Calculated properties

crystal & space group & theory & calculated band gap [eV] & measured \\
\hline
SbAsS3 & P21/c & DFT-HSE06 & 2.46 & SbAsS3 (amorphous): optical gap = 1.93 eV (film, 298 K, indirect allowed Tauc fit, as-prepared, optical transmission) \\